Calculated properties

3C-SiC [F-43m], Cd on C's site by hybrid DFT (HSE06) (remark: a lower state may be missing) → zero-phonon line energy E_ZPL for capture of an electron by the defect with charge +3 1.17 eV, reorganisation energy λ for electron capture by a centre of charge +3 0.18 eV, average phonon energy for electron capture in charge state +3 82 meV, classical electron capture barrier ΔE_b (initial charge +3) 1.39 eV, emission peak energy for radiative electron capture in charge state +3 1.00 eV, full width at half maximum of the emission band at 300 K for electron capture at charge +3 0.30 eV
silicon carbodiimide nitride [Aea2], Mg_i by r2SCAN with HSE06 band edges (remark: a lower state may be missing; the carriers may be the host's own) → zero-phonon line energy E_ZPL for capture of a hole by the defect with charge +1 3.03 eV, Franck–Condon relaxation energy on hole trapping by the +1 charge state 2.12 eV, avg. phonon energy (h⁺ capture at q = +1) 98 meV, HR factor S, lower limit (h⁺ capture, charge state +1) 21.5, ΔE_b (classical, nonradiative hole capture, q = +1) 0.10 eV
zinc-blende boron nitride, Hf_B by hybrid DFT (HSE06) (remark: this method missed its lab check on levels) → zero-phonon line energy E_ZPL for capture of a hole by the defect with charge 0 5.11 eV, Franck–Condon relaxation energy on hole trapping by the 0 charge state 0.59 eV, avg. phonon energy (h⁺ capture at q = 0) 101 meV, ΔE_b (classical, nonradiative hole capture, q = 0) 8.61 eV, E_em (radiative h⁺ capture, initial charge 0) 4.52 eV, emission FWHM at 300 K for hole capture in charge state 0 0.59 eV
aluminum antimonide [F-43m], Mo_Al by hybrid DFT (HSE06) → zero-phonon line energy E_ZPL for capture of a hole by the defect with charge -1 1.10 eV, Franck–Condon relaxation energy on hole trapping by the -1 charge state 0.16 eV, avg. phonon energy (h⁺ capture at q = -1) 29 meV, HR factor S, lower limit (h⁺ capture, charge state -1) 5.5, ΔE_b (classical, nonradiative hole capture, q = -1) 1.42 eV, E_em (radiative h⁺ capture, initial charge -1) 0.94 eV
ordered Sc0.125Al0.875N [Cm], H_N, ordered alloy, Wyckoff position 4b coordinated by 3 Al and 1 Sc atoms at 1.91 Å on average by hybrid DFT (HSE06) (remark: a charge may not be stable) → zero-phonon line energy E_ZPL for capture of a hole by the defect with charge +1 2.90 eV, Franck–Condon relaxation energy on hole trapping by the +1 charge state 1.22 eV, avg. phonon energy (h⁺ capture at q = +1) 73 meV, HR factor S, lower limit (h⁺ capture, charge state +1) 16.7, ΔE_b (classical, nonradiative hole capture, q = +1) 0.58 eV, E_em (radiative h⁺ capture, initial charge +1) 1.68 eV
α-silicon nitride, H_N, substitutional site 2a, coordination number 3 with Si ligands, mean bond length at the site 1.73 Å by r2SCAN with HSE06 band edges (remark: a charge may not be stable) → zero-phonon line energy E_ZPL for capture of a hole by the defect with charge -1 4.26 eV, Franck–Condon relaxation energy on hole trapping by the -1 charge state 1.07 eV, avg. phonon energy (h⁺ capture at q = -1) 89 meV, HR factor S, lower limit (h⁺ capture, charge state -1) 12.0, ΔE_b (classical, nonradiative hole capture, q = -1) 2.39 eV, emission FWHM at 300 K for hole capture in charge state -1 0.75 eV
ZnInGaO4 [R3m], Be on Ga's site by r2SCAN with HSE06 band edges + a polaron self-interaction correction (remark: this method missed its lab check on levels) → zero-phonon line energy E_ZPL for capture of an electron by the defect with charge 0 1.53 eV, reorganisation energy λ for electron capture by a centre of charge 0 0.88 eV, average phonon energy for electron capture in charge state 0 50 meV, HR factor S, lower limit (e⁻ capture, charge state 0) 17.6, classical electron capture barrier ΔE_b (initial charge 0) 0.12 eV, full width at half maximum of the emission band at 300 K for electron capture at charge 0 0.57 eV
t-tellurium, O_Te by r2SCAN+rVV10 with HSE06 band edges (remark: an unsure finite-size correction; this method missed its lab check on levels) → zero-phonon line energy E_ZPL for capture of an electron by the defect with charge -1 0.31 eV
rutile SnO2 [P42/mnm], Sc on Sn's site by DD-RSH-CAM (remark: a lower state may be missing; this method missed its lab check on levels) → zero-phonon line energy E_ZPL for capture of an electron by the defect with charge 0 2.33 eV, reorganisation energy λ for electron capture by a centre of charge 0 1.41 eV, average phonon energy for electron capture in charge state 0 50 meV, HR factor S, lower limit (e⁻ capture, charge state 0) 28.3, classical electron capture barrier ΔE_b (initial charge 0) 0.15 eV, emission peak energy for radiative electron capture in charge state 0 0.92 eV
zinc-blende gallium arsenide, Pb_Ga by DD-RSH-CAM (remark: a charge may not be stable; this method missed its lab check on levels) → zero-phonon line energy E_ZPL for capture of a hole by the defect with charge 0 1.40 eV, Franck–Condon relaxation energy on hole trapping by the 0 charge state 0.17 eV, avg. phonon energy (h⁺ capture at q = 0) 27 meV, HR factor S, lower limit (h⁺ capture, charge state 0) 6.2, ΔE_b (classical, nonradiative hole capture, q = 0) 2.24 eV, E_em (radiative h⁺ capture, initial charge 0) 1.23 eV
monoclinic zirconia [P2_1/c], Si_i by r2SCAN with HSE06 band edges (remark: a lower state may be missing) → zero-phonon line energy E_ZPL for capture of a hole by the defect with charge 0 4.16 eV, Franck–Condon relaxation energy on hole trapping by the 0 charge state 1.20 eV, avg. phonon energy (h⁺ capture at q = 0) 58 meV, ΔE_b (classical, nonradiative hole capture, q = 0) 1.82 eV, emission FWHM at 300 K for hole capture in charge state 0 0.69 eV
CuAu-ordered GaAlAs2 [P-4m2], Ag on Ga's site, an ordered alloy by r2SCAN with HSE06 band edges → zero-phonon line energy E_ZPL for capture of an electron by the defect with charge -1 0.95 eV, reorganisation energy λ for electron capture by a centre of charge -1 0.13 eV, average phonon energy for electron capture in charge state -1 31 meV, HR factor S, lower limit (e⁻ capture, charge state -1) 4.3, classical electron capture barrier ΔE_b (initial charge -1) 1.26 eV, full width at half maximum of the emission band at 300 K for electron capture at charge -1 0.21 eV
B-Ta2O5 [C2/c], interstitial Mo by r2SCAN with HSE06 band edges (remark: a lower state may be missing; an unsure finite-size correction) → zero-phonon line energy E_ZPL for capture of an electron by the defect with charge +5 2.42 eV, reorganisation energy λ for electron capture by a centre of charge +5 0.93 eV, average phonon energy for electron capture in charge state +5 69 meV, HR factor S, lower limit (e⁻ capture, charge state +5) 13.5, classical electron capture barrier ΔE_b (initial charge +5) 0.60 eV, full width at half maximum of the emission band at 300 K for electron capture at charge +5 0.64 eV
rhombohedral germanium telluride, Ru_i by r2SCAN+rVV10 with HSE06 band edges (remark: a lower state may be missing; a charge may not be stable; this method missed its lab check on levels) → zero-phonon line energy E_ZPL for capture of a hole by the defect with charge -1 0.39 eV, Franck–Condon relaxation energy on hole trapping by the -1 charge state 0.14 eV, avg. phonon energy (h⁺ capture at q = -1) 12 meV, HR factor S, lower limit (h⁺ capture, charge state -1) 11.4, ΔE_b (classical, nonradiative hole capture, q = -1) 0.12 eV, emission FWHM at 300 K for hole capture in charge state -1 0.20 eV
cubic SrTiO3 [Pm-3m], Y on Sr's site by DD-RSH-CAM (remark: this method missed its lab check on levels) → zero-phonon line energy E_ZPL for capture of a hole by the defect with charge 0 3.98 eV, Franck–Condon relaxation energy on hole trapping by the 0 charge state 0.80 eV, avg. phonon energy (h⁺ capture at q = 0) 90 meV, HR factor S, lower limit (h⁺ capture, charge state 0) 8.9, ΔE_b (classical, nonradiative hole capture, q = 0) 3.15 eV, E_em (radiative h⁺ capture, initial charge 0) 3.18 eV
HfO2 [Pca21], Sr on Hf's site by hybrid DFT (HSE06) → zero-phonon line energy E_ZPL for capture of an electron by the defect with charge -1 5.02 eV, reorganisation energy λ for electron capture by a centre of charge -1 1.55 eV, average phonon energy for electron capture in charge state -1 68 meV, HR factor S, lower limit (e⁻ capture, charge state -1) 23.0, classical electron capture barrier ΔE_b (initial charge -1) 1.93 eV, emission peak energy for radiative electron capture in charge state -1 3.46 eV
2H-molybdenum ditelluride [P6_3/mmc], Cl_Te by hybrid DFT (HSE06) (remark: a less sure level; a lower state may be missing; this method missed its lab check on levels) → zero-phonon line energy E_ZPL for capture of a hole by the defect with charge 0 0.84 eV, Franck–Condon relaxation energy on hole trapping by the 0 charge state 0.28 eV, avg. phonon energy (h⁺ capture at q = 0) 18 meV, HR factor S, lower limit (h⁺ capture, charge state 0) 15.2, ΔE_b (classical, nonradiative hole capture, q = 0) 0.28 eV, E_em (radiative h⁺ capture, initial charge 0) 0.56 eV
α-AlF3 [R-3c], interstitial Mo by r2SCAN with HSE06 band edges (remark: a lower state may be missing; an unsure finite-size correction) → zero-phonon line energy E_ZPL for capture of an electron by the defect with charge +3 6.27 eV, reorganisation energy λ for electron capture by a centre of charge +3 2.14 eV, average phonon energy for electron capture in charge state +3 54 meV, HR factor S, lower limit (e⁻ capture, charge state +3) 39.6, classical electron capture barrier ΔE_b (initial charge +3) 1.98 eV, full width at half maximum of the emission band at 300 K for electron capture at charge +3 0.91 eV
β-Ga2O3 [C2/m], Zn on Ga's site, on the 4i site with 4 O neighbours at a mean 1.85 Å by hybrid DFT (HSE06) (remark: a lower state may be missing; not checked against measurements) → zero-phonon line energy E_ZPL for capture of an electron by the defect with charge 0 3.24 eV, reorganisation energy λ for electron capture by a centre of charge 0 1.21 eV, average phonon energy for electron capture in charge state 0 53 meV, HR factor S, lower limit (e⁻ capture, charge state 0) 22.7, classical electron capture barrier ΔE_b (initial charge 0) 0.85 eV, emission peak energy for radiative electron capture in charge state 0 2.03 eV
zinc-blende Ge0.5Si0.5, Ca_Ge by DD-RSH-CAM (remark: not converged with the cell's size; a charge may not be stable) → zero-phonon line energy E_ZPL for capture of a hole by the defect with charge -2 0.55 eV
zinc-blende gallium phosphide [F-43m], Al_i by r2SCAN with HSE06 band edges (remark: a lower state may be missing; an unsure finite-size correction) → zero-phonon line energy E_ZPL for capture of an electron by the defect with charge +3 1.57 eV, reorganisation energy λ for electron capture by a centre of charge +3 0.07 eV, full width at half maximum of the emission band at 300 K for electron capture at charge +3 0.14 eV
sphalerite zinc selenide, Ru_i by r2SCAN with HSE06 band edges (remark: a lower state may be missing) → zero-phonon line energy E_ZPL for capture of a hole by the defect with charge 0 1.50 eV, Franck–Condon relaxation energy on hole trapping by the 0 charge state 0.43 eV, avg. phonon energy (h⁺ capture at q = 0) 19 meV, HR factor S, lower limit (h⁺ capture, charge state 0) 23.0, ΔE_b (classical, nonradiative hole capture, q = 0) 0.66 eV, emission FWHM at 300 K for hole capture in charge state 0 0.36 eV
macedonite (lead titanate), Cl_O, lattice site of multiplicity 1 and Wyckoff letter b, bonded to 1 Ti, bond lengths averaging 1.76 Å by DD-RSH-CAM (remark: this method missed its lab check on levels) → zero-phonon line energy E_ZPL for capture of a hole by the defect with charge 0 2.33 eV, Franck–Condon relaxation energy on hole trapping by the 0 charge state 0.99 eV, avg. phonon energy (h⁺ capture at q = 0) 84 meV, HR factor S, lower limit (h⁺ capture, charge state 0) 11.8, ΔE_b (classical, nonradiative hole capture, q = 0) 0.45 eV, E_em (radiative h⁺ capture, initial charge 0) 1.34 eV
ordered In0.125Al0.875N [Cm], Zn_Al, ordered compound, not a random alloy, Wyckoff site 4b, 4 × N at d_avg = 1.90 Å by DD-RSH-CAM (remark: a lower state may be missing; this method missed its lab check on levels) → zero-phonon line energy E_ZPL for capture of an electron by the defect with charge 0 3.83 eV, reorganisation energy λ for electron capture by a centre of charge 0 0.70 eV, average phonon energy for electron capture in charge state 0 65 meV, HR factor S, lower limit (e⁻ capture, charge state 0) 10.8, classical electron capture barrier ΔE_b (initial charge 0) 3.46 eV, emission peak energy for radiative electron capture in charge state 0 3.12 eV